Computed values

Cu₆InRh₃Sn₂ in C2/m by MACE-MPA-0 (machine-learned potential) → formation energy per atom -0.17 eV atom⁻¹
SnTi₂ in P6₃/mmc by PBEsol → formation energy per atom -0.41 eV atom⁻¹
InGeTe3 in P-31m by rVV10 → formation energy per atom -0.07 eV atom⁻¹
NiPtTe₄ in C2/m by SCAN+rVV10 (remark: doubtful: it includes the strain energy of another functional's geometry) → formation energy per atom -0.38 eV atom⁻¹
AlCuNi in Imma by HSE06 → formation energy per atom -0.09 eV atom⁻¹
Al₄H₄S₃Se in P1 by r2SCAN+D3(BJ) → formation energy per atom -0.66 eV atom⁻¹
InPt₇ in Fm-3m by r2SCAN → formation energy per atom -0.22 eV atom⁻¹
Ga3Al3P2Bi4 in P3m1 by LDA (remark: doubtful: it includes the strain energy of another functional's geometry) → formation energy per atom -0.02 eV atom⁻¹